With r²SCAN+D4, we obtain for the V_N^0 defect (site 6 of 7) in Al8N7P (Cm) (32-site supercell, all Δμ = 0 relative to the elemental phases) (remark: doubtful: it includes the strain energy of another functional's geometry) a formation energy of 4.69 eV.

With LDA, we obtain for the V_B^0 defect (site 1 of 2) in Ga4B2As5Sb (P3m1) (36-site supercell, all Δμ = 0 relative to the elemental phases) (remark: doubtful: it includes the strain energy of another functional's geometry) a formation energy of 0.53 eV.